At the rev-vdW-DF2 level, the band of the Si-O stretch of OH bonded to Si (one mode per cell) at the reacting site after the step O-H* + MoO2Cl2 → O-MoO2Cl* + HCl on Si(100)-(2×1), with one OH and one H on each dimer, and every OH on the same side of the row (1.2 nm² cell) (remark: not checked against measurements; the product may have lower forms) shows an IR intensity per cell with the field normal to the surface of 21 km/mol. At the r2SCAN+rVV10 level, the band of the Si-O stretch of OH bonded to Si (mixed with the bend of OH bonded to Si; motion of the slab's own bonds; the higher in wavenumber of 2 such; one mode per cell) at the reacting site before the step O-HfCl2(OH)* + H2O → O-HfCl(OH)2* + HCl (earlier: HfCl4 binds at O-H and loses Cl as HCl, then H2O replaces the grafted group's Cl with OH, releasing HCl) on α-cristobalite SiO2(101) with 4.9 single silanols per nm² (1.6 nm² cell) (remark: not checked against measurements) shows an IR intensity per cell with the field normal to the surface of 4.4 km/mol.